Computed values

| formula | system | method | remark | lower bound of log10 of the TiN(100)-to-SiO<sub>2</sub> uptake-rate ratio at 150 °C | lower bound of log10 of the TiN(100)-to-SiO<sub>2</sub> uptake-rate ratio at 250 °C | lower bound of log10 of the TiN(100)-to-SiO<sub>2</sub> uptake-rate ratio at 350 °C | upper limit of the base-10 logarithm of the uptake rate on TiN(100) relative to SiO<sub>2</sub> at 150 °C | upper limit of the base-10 logarithm of the uptake rate on TiN(100) relative to SiO<sub>2</sub> at 250 °C | upper limit of the base-10 logarithm of the uptake rate on TiN(100) relative to SiO<sub>2</sub> at 350 °C |
|---|---|---|---|---|---|---|---|---|---|
| bare TiN(100) versus amorphous SiO2 with 4.1 OH per nm² | initial uptake of bis(ethylbenzene)molybdenum after the inhibitor 3-hexyne (100 Pa; a layer with a one-molecule gap in each cell wherever it stays), precursor at 10 Pa | transition-state theory on rev-vdW-DF2//r2SCAN+rVV10 (no better than guessing on published processes) | this method missed its lab check on sticking probabilities; first steps on ideal surfaces, not a film's selectivity; one patch of a glass that a learned potential made; the limits are for a further step that takes 1 s or no time; the slab has a lower form; this approach missed its lab check on selectivity; uptake on SiO2 is rough; uptake on TiN(100) is rough | -0.6 | -0.5 | -4.3 | 1.8 | 4.1 | 1.8 |